TaWMo2N4 [P-3m1, #164] was studied in r2SCAN meta-GGA, where its formation enthalpy equals -0.6 eV atom⁻¹. Within r2SCAN meta-GGA, CsBe4P3 [P4/mmm, #123] (at a pressure of 8 GPa) is found to have an average volume per atom of 15 Å³/atom. ZrTiPt2Si2 [P-4m2, #115] (-2.4% biaxial (100) strain at constant perpendicular cell length) was studied in DFT (PBEsol), where its elastic strain energy equals 26.99 meV/atom and its ⟨σ∥⟩ (tension positive) equals -10.81 GPa. Within PET-OMAD-S (machine-learned potential), BaAgGe3 [I4mm, #107] is found to have an average volume per atom of 22 Å³/atom.